First-principles data

When Cd substituting for Pd (next to 10 Pd and 4 Te) in Pd13Te3 in Fd-3m (1 in 26) is calculated with optB88-vdW, the density of states within about 0.4 eV of the Fermi energy is 0.607 states/eV per atom.